crystal & symmetry & system & functional & remark & result \\
\hline
regular O atom near the interface of amorphous SiO2 on rutile SnO2(101) & - & 0.3 Å into the rutile SnO2 from interface 1, total charge +1, reaction: O-H → H on another O, sought towards the channel's middle & r²SCAN + harmonic transition-state theory & one path at one site in one model; only H's modes are counted; no tunnelling; not checked against measurements & factor by which the reverse reaction is faster with hydrogen than with deuterium at 125 °C 3.6; factor by which the reverse reaction is faster with hydrogen than with deuterium at 400 °C 2.3 \\
aqueous cleavage of the Si-Si bond of SiF3-SiH2BH3⁻ (a cluster model of boron-doped silicon) by F⁻ & - & associative pathway, 3 additional explicit waters, etchant concentration 1 mol/L & ωB97M-V/SMD//B3LYP-D4 & this method missed its lab check; continuum solvation is poor at so high a charge & electronic energy of the entrance-channel complex relative to the separated-reactant asymptote -24.4 kJ/mol; electronic energy of the intermediate adduct with respect to the isolated reactants -62.1 kJ/mol; electronic energy of the second transition state relative to the separated reactants (Si-O forms, Si-Si breaks and H transfer) 60.7 kJ/mol; electronic energy of the post-reaction complex with respect to the separated reactants -180.8 kJ/mol \\
surface dissociation step CH$_{2}$NH$_{2}$* + * → CHNH$_{2}$* + H* on Al/Ru-terminated RuAl(110) & - & - & harmonic transition-state theory on RPBE//rev-vdW-DF2 & - & log10(k$_{f}$/s⁻¹) at 200 °C 10.1; log10(k$_{f}$/s⁻¹) at 300 °C 10.6; log10(k$_{f}$/s⁻¹) at 400 °C 10.9; common logarithm of the rate constant of the back reaction in s⁻¹ per site, at 300 °C and unit coverages 8.2 \\
wet-etch step in which HF, together with H$_{3}$PO$_{4}$, breaks the Si-O bond of Si(OH)$_{2}$F-OH in water & - & 3 additional explicit water molecules, 1 M preassociated etchant, associative pathway & ωB97M-V/C-PCM//B3LYP-D4 & this method missed its lab check; the change with temperature is unreliable & log₁₀(k$_{TST}$/s⁻¹) per bond (80 °C, [preassociated etchant] = 1 M) 3.4; log₁₀(k$_{TST}$/s⁻¹) per bond (160 °C, [preassociated etchant] = 1 M) 3.1 \\
β-Si3N4(0001) with 6.0 F and 6.0 NH per nm² & - & ligand transfer F* + HBr → Br* + HF, which hands Br to a top Si atom (originally bonded to 3 N and 1 F), 1.50 nm² cell & rev-vdW-DF2//r²SCAN+rVV10 & r2SCAN+rVV10 missed its lab check on barriers & activation barrier relative to the adsorbed state 1.99 eV; transition-state energy relative to the separated reactants 1.78 eV; energy barrier of the back reaction from the adsorbed products 1.33 eV; E$_{a}$,overall (largest rise from any state to a later one, incl. desorption) 1.99 eV \\
rutile SnO2 & P42/mnm & Zr on Sn's site, in its lowest form at each charge & r2SCAN & not checked against measurements & P$_{min}$ (q = 0), lowest principal value of the elastic dipole tensor P$_{ij}$ (P > 0 for expansion) 2.3 eV; intermediate eigenvalue of the elastic dipole tensor in charge state 0 (positive for lattice expansion) 4.1 eV; largest eigenvalue of the defect force-dipole tensor at charge 0 (positive when the defect expands the lattice) 4.1 eV \\
amorphous InGaZnO$_{4}$ with 6.9 OH/nm² & - & band of the O-H stretch of hydrogen-bonded OH bonded to Ga and In (the higher in wavenumber of 2 such; one mode per cell) at the reacting site after the step O-H* + MoO2Cl2 → O-MoO2Cl* + HCl, 1.2 nm² surface cell & rev-vdW-DF2 & not checked against measurements; one small patch, and a learned potential made the glass; the product may have lower forms & infrared band strength per cell for out-of-plane polarisation 82 km/mol \\
the gas-phase abstraction Ru(chd)(CO)3 + Br → Ru(cyclo[CH2CHCHCHCHCH])(CO)3 + HBr & - & chd: 1,3-cyclohexadiene & ωB97X-D3(BJ) & - & charge on Ru in the first product from Hirshfeld population analysis 0.27 e; new Br–H bond length in the second product 1.42 Å; MBO(Br–H) for the new bond in the second product 0.99; Hirshfeld charge on Br in the second product -0.10 e \\
beta-Ga2O3 & C2/m & C on O's site next to Zr on Ga's site, charge -1, on the Ga site with 6 O at 1.94 to 2.08 Å and the O site with 4 Ga at 1.87 to 2.08 Å, atom: Zr with 5 O at 2.02 to 2.30 Å and 1 C at 2.10 Å, part of the defect & PBEsol ΔSCF on r²SCAN geometries & such values missed their lab check, which had only other elements & Zr 3d XPS chemical shift vs. Zr on the Ga site (q = +1) -1.97 eV \\
otherwise unpassivated GaN(10$\bar{1}$0) surface & - & reaction OH* + H* → O* + H2(g) (elimination from an adsorbed fragment; the group's H leaves with the other site's H, and its O atom bonds to that site) at two bonded surface atoms (Ga-OH and N-H), 1.32 nm² supercell & r²SCAN+rVV10 & not checked against measurements & forward reaction barrier, E$_{a}$,fwd 4.76 eV; E$_{a}$,rev (from an intermediate) 0.69 eV \\
zirconium nitride ZrN & Fm$\bar{3}$m & point defect $\mathrm{Nb_{i}}$ & r2SCAN & not checked against measurements & heat of solution of Nb from bulk niobium 10.24 eV \\
alpha-Al$_{2}$O$_{3}$ & - & $\mathrm{Y_{Al}}$–$\mathrm{O_{i}}$, charge +1, spin 1/2, about C1 symmetry, nucleus: O with 1 O at 1.32 Å, 2 Al at 1.90 to 2.09 Å and 1 Y at 2.44 Å, 1.32 Å from the atom with the most spin & r²SCAN on HSE06 geometries & - & eQV_zz/h at the ¹⁷O nucleus -14.8 MHz; ∫(ρ↑ − ρ↓) dV over the atom's Voronoi cell 0.261 electrons \\
hexagonal La2O3 & P-3m1 & Sn on La's site, charge -2, spin 1/2, about C1 symmetry, nucleus: La with 7 O at 2.34 to 3.04 Å, 3.67 Å from the atom with the most spin & HSE06 & this charge is never the stable one; the isotropic part lacks core polarization & A$_{iso}$(¹³⁹La) 19.6 MHz; ¹³⁹La dipolar hyperfine term A$_{dip}$ (A∥ = A$_{iso}$ + 2A_dip) 4.75 MHz \\
4-atom Sn cluster on single-layer hexagonal BN & - & lowest-energy geometry found, no chemical reaction with the support & HSE06+D3(BJ)//r²SCAN+rVV10 & the same calculation in r2SCAN+rVV10 missed its lab check & binding energy per atom relative to isolated adatoms (positive = bound) 1.92 eV; per-atom atomization energy of the supported cluster, to free atoms and the bare surface 2.51 eV; energy cost of dividing into two surface-bound clusters with 2 and 2 atoms 3.93 eV \\
reaction Ni(Me-amd)2(g) + 4 O2(g) → Ni(s) + 4 CO2(g) + 4 HCN(g) + 7 H2(g) & - & Me-amd: N,N'-dimethylacetamidinate & RPBE//rev-vdW-DF2 & this method missed its lab check, putting depositions too far uphill & ΔE$_{rxn}$ (electronic) -10.10 eV; ΔG$_{rxn}$ (200 °C, each gas at 1 bar) -17.89 eV; ΔG$_{rxn}$ (300 °C, each gas at 1 bar) -19.19 eV; ΔG$_{rxn}$ (400 °C, each gas at 1 bar) -20.50 eV \\
MgO(100) slab, bare before O was replaced by 2 Cl at 5.7 per nm² & - & recoil ejection of Mg from the surface, Mg atom 1.42 Å below the topmost atom, with 6 Mg-Cl bonds to the surface, 11.52 eV recoil along the outward surface normal, 1.41 nm² cell, 0 K, single trajectory & r²SCAN molecular dynamics & - & force on Mg at 125.96 fs (positive back toward the surface) 0.32 eV/Å \\